First-principles data

Task: estimate the HSE06+D3(BJ) result for rhombohedral HfZrVTe6 (R3).
Answer: computed band gap 0.00 eV